We ran r²SCAN on Mg$_2$RuIrZn$_2$ (Pm) and found that its net magnetic moment is 0.12 μB/atom.